Formula  Symmetry  System  Functional  Remark  Result
solid Ir(nbd)(C5H5)  -  hypothetical molecular crystal isostructural with the Co analogue, space group C2/c, 8 f.u. per primitive cell, ordered approximation to a disordered crystal  rev-vdW-DF2  -  mean Ir-C bond length 2.205 Å; closest intermolecular C···H contact 2.63 Å; minimum intermolecular H–H distance 2.13 Å; minimum intermolecular C–C distance 3.50 Å; closest intermolecular Ir···C contact 4.02 Å
adsorbed WCl<sub>5</sub> on the hydroxylated (-111) surface of monoclinic ZrO<sub>2</sub>, with 4.5 bridging OH groups per nm²  -  molecular adsorbate, areal density 0.75 nm⁻²  rev-vdW-DF2//r²SCAN+rVV10  not checked against measurements; a bond of the surface opens  electronic adsorption energy ΔE<sub>ads</sub>, exothermic negative -2.88 eV
methylated amorphous SiO<sub>2</sub> with 2.8 × 10¹⁴ Si-CH<sub>3</sub>/cm² and 1.4 × 10¹⁴ OH/cm² (SiOCH model)  -  (benzene)(1,3-cyclohexadiene)ruthenium adsorbed on a full inhibitor layer of bis(dimethylamino)dimethylsilane (bound by SiMe2(NMe2)2 + H* → SiC4H12N* + C2H7N; 0.7 per nm²), supercell area 1.45 nm², p<sub>gas</sub> = 10 Pa  transition-state theory on HSE06-D3(BJ)//r²SCAN+rVV10  not checked against measurements; one patch of a glass that a learned potential made; the slab may have a lower form; with estimated vibrations  log10 θ<sub>mol</sub>,eq (fractional, non-reactive) at 250 °C -7.5
WO<sub>3</sub>(001) (monoclinic, clean surface)  -  ordered monolayer of the sulfonic acid C8H18O3S (R-SO3H → RSO3* + H*, R = octyl, H* on a surface anion), 1-molecule cell, 1.84 molecules/nm²  optB88-vdW on rev-vdW-DF2 geometries  not checked against measurements; protons moved, so the layer isn't quite the equation's product  reaction energy per molecule relative to the uncoated surface and gas-phase molecules (negative = favorable) -2.18 eV
amorphous phase of Mo<sub>80</sub>O<sub>20</sub>  -  prepared by the melt-quenching technique  PBEsol  a learned potential made the glass  typical O–O nearest-neighbor distance 2.55 Å; typical nearest-neighbour distance from O to Mo 2.04 Å; typical Mo–Mo nearest-neighbor distance 2.53 Å
amorphous In-Ga-Zn oxide (In:Ga:Zn = 1:3:2)  -  O atom (bonded to 2 Ga and 1 Zn; 3.63 Å from the defect) at an O vacancy (charge 0; the missing O was bonded to 1 In and 2 Ga; nearest metals Ga at 1.5 Å, Ga at 1.6 Å, In at 2.7 Å, Zn at 3.3 Å and In at 3.5 Å)  r2SCAN  such values missed their lab check; a learned potential made the glass  ¹⁷O quadrupolar coupling constant C_Q 5.31 MHz; electric-field-gradient (EFG) asymmetry η 0.13
W(110) (clean surface)  -  reaction [C5H7O2]* + HfCp(NMe2)3 → NMe2* + [C5H7O2]Hf(C5H5)(NMe2)2* (HfCp(NMe2)3 = (cyclopentadienyl)tris(dimethylamido)hafnium) at a full inhibitor layer of acetylacetone (enol) (bound by Hacac → C5H7O2* + ½ H2; 2.7 per nm²), supercell area 1.48 nm², p<sub>gas</sub> = 10 Pa  transition-state theory on rev-vdW-DF2//r²SCAN+rVV10  not checked against measurements; from a constrained structure, not a true saddle; with estimated vibrations  log10 of the surface reaction rate constant relative to the adsorbed state, k in s⁻¹, T = 250 °C -36.1
gas-phase dissociation PH(iPr) → PH + iPr  -  -  r²SCAN-D4//ωB97X-D3(BJ)  not checked against measurements  dissociation energy at 0 K 2.45 eV
CHC adsorbed on Ru/Si-terminated CsCl-type RuSi(110)  -  A = 0.97 nm²  RPBE//rev-vdW-DF2  not checked against measurements; lies above a mixture of thinner and denser layers in rev-vdW-DF2  integral formation energy per adsorbate at 8.2 nm⁻², CH<sub>4</sub>(g)/H<sub>2</sub>(g) references 4.55 eV
cubic ScAl  Pm-3m  Cl interstitial migration, highest TS for 3D diffusion, Cl coordination: 1 Al + 2 Sc, off-lattice host Al  r2SCAN  -  closest Cl-Al contact 2.19 Å; closest Cl-Sc contact 2.42 Å; off-centre distance of chlorine from the closest ideal aluminum site (vacated) 1.11 Å; jump length of Cl 2.38 Å
N2H4* decomposition to 2 NH2* on the (110) surface of molybdenum already carrying 2.3 cyclopentadienyl (Cp) groups per square nanometer  -  1.75 nm² surface supercell  optB88-vdW//rev-vdW-DF2  the same calculation in rev-vdW-DF2 missed its lab check on clean surfaces' barriers; any barrier to entering the layer is left out  transition-state energy relative to the gas-phase reactant -1.10 eV
cubic AlSb  F-43m  slip by 1/2[1-10] on the (111) plane, on the shuffle plane, slip plane stretched equibiaxially by 2%  PBEsol on r²SCAN geometries  not checked against measurements  unstable SFE with both in-plane and out-of-plane relaxation 786 mJ/m²